{"compound": "the reaction O2* → 2 O* on Ru(0001) precovered with 5.9 O per nm²", "system": "1.02 nm² cell", "method": "harmonic transition-state theory on rev-vdW-DF2", "remark": "this method missed its lab check on clean surfaces' barriers; no saddle, as the path falls straight to the products", "200 °C forward rate constant, log10(k/s⁻¹)": 13.0, "300 °C forward rate constant, log10(k/s⁻¹)": 13.1, "400 °C forward rate constant, log10(k/s⁻¹)": 13.1, "log10(k_rev/s⁻¹) at 300 °C, per site at unit coverages": -11.1}
{"compound": "the reaction MoF5* → MoF4* + F* on Mo(321)", "method": "harmonic transition-state theory on r2SCAN+rVV10//rev-vdW-DF2", "remark": "the same calculation in rev-vdW-DF2 missed its lab check on barriers; it probably has a faster way to split", "200 °C forward rate constant, log10(k/s⁻¹)": 12.5, "300 °C forward rate constant, log10(k/s⁻¹)": 12.5, "400 °C forward rate constant, log10(k/s⁻¹)": 12.5, "log10(k_rev/s⁻¹) at 300 °C, per site at unit coverages": -1.4, "base-10 logarithm of the reactive sticking coefficient at 300 °C": 0.0}